DFT results

| Compound | System | Method | Remark | Average length of the stretching bonds [Å] |
|---|---|---|---|---|
| hydroxylated monoclinic HfO2(-111), with 2.3 terminal OH and 2.3 bridging OH per nm² | band of the antisymmetric Hf-O stretch of O bonded to four Hf (mixed with the skeletal bend at Hf bonded to two Cl and three O; skeletal bend at Hf bonded to six O; one mode per cell) at the reacting site before the step (O)2HfCl2* + H2O → (O)2HfCl(OH)* + HCl (earlier: HfCl4 binds at O-H and loses Cl as HCl, then the grafted group loses Cl as HCl to another O-H), 1.3 nm² cell | rev-vdW-DF2 | - | 2.105 |
| α-cristobalite SiO2(101) with 4.9 single silanols per nm² | band of the Si-O stretch of O bonded to Mo and Si (one mode per cell) at the reacting site after the step O-H* + Mo(NtBu)2(NMe2)2 → O-Mo(NtBu)2(NMe2)* + HNMe2, 1.6 nm² cell | rev-vdW-DF2 | the product may have lower forms | 1.609 |
| clean Si(001)-(2×1) surface | band of the Si-H stretch of SiH3 bonded to Sn (one mode per cell) at the reacting site after the step SiH4(g) → SiH3* + H* (at the two atoms of one dimer (bare Si and bare Sn)), lateral cell size 2.4 nm² | rev-vdW-DF2 | the product may have lower forms | 1.495 |
| amorphous Si3N4 with 4.3 NH2 and 4.3 NH per nm² | band of the symmetric N-H stretch of NH2 bonded to Si (3 modes per cell), 1.2 nm² cell | rev-vdW-DF2 | one small patch, and a learned potential made the glass | 1.023 |
| AlN(10-10), with one NH2 on each top Al and one H on each top N | band of the antisymmetric N-H stretch of weakly hydrogen-bonded NH2 bonded to Al (4 modes per cell) at the reacting site before the step N-H* + Hf(NMe2)4 → N-Hf(NMe2)3* + HNMe2, 0.9 nm² cell | DFT-PBEsol | - | 1.024 |
| amorphous Ta2O5 surface model (OH coverage = 4.7 nm⁻²) | band of the O-H stretch of hydrogen-bonded OH bonded to Ta (one mode per cell), lateral cell size 1.3 nm² | rev-vdW-DF2 | one small patch, and a learned potential made the glass | 0.991 |